Computed values

* ZrSi2 (space group Cmcm), (001) surface, 9.1 Å film: r2SCAN+rVV10 work function 4.48 eV; vs observed: ZrSi2 (Cmcm): work function = 3.8 eV (298 K)
* TiGeSi, (010) film, thickness: approx. 9 Å, indexing: ordered cell, substitution: V for outermost Ge: DFT (PBEsol) work function 4.32 eV
* Cr2SbTe (space group P-6m2), (11-20) surface, 8.0 Å film: DFT (LDA) work function 4.53 eV
* LaNiSi (space group I4_1md), (100) surface plane, 8.4 Å thick layer: DFT (r2SCAN) work function 3.16 eV
* VCrCl6, sheet: DFT (PBEsol) work function 5.82 eV
* Sn3Ge3H2, sheet, with F for the outermost H: DFT (PBEsol) work function 6.66 eV
* petříčekite (copper diselenide), (010) surface plane, 15.3 Å thick layer: DFT (r2SCAN) work function 5.17 eV
* Th2SiGe (space group Pmc2_1), (010) surface plane, 17.6 Å thick layer: DFT (r2SCAN) work function 3.34 eV
* PtNiZn2, (110) film, thickness ≈ 9 Å, indexed as {101} in the underlying tetragonal cell, Pd substituted for the outermost Ni: DFT (PBEsol) work function 4.93 eV
* Ni2GeSi (space group Pmm2), (110) surface plane, 9.1 Å thick layer: vdW-DF-cx work function 4.60 eV
* rock-salt indium nitride (space group Fm-3m), (001) surface plane, 4.6 Å thick layer: DFT (PBEsol) work function 4.30 eV
* Ta (space group Im-3m), (110) surface, 7.0 Å film: DFT (r2SCAN) work function 4.86 eV; vs observed: work function = 4.8 eV (single crystal, (110) face, linear temperature fit extrapolated to 0 K, thermionic emission)